Computed values

HISS predicts that the (O_C + V_C) complex in 4H-SiC (on the hexagonal site of C and the quasi-cubic site of C, net spin 1 μB at charge +1 and 0 μB at charge 0) (remark: such barriers missed their lab check, and real ones can be far lower) has a classical capture barrier from the configuration-coordinate curves (electron capture at charge +1) of 0.55 eV, a Marcus capture barrier (electron capture at charge +1) of 0.50 eV and a Marcus capture barrier (hole capture at charge 0) of 0.90 eV.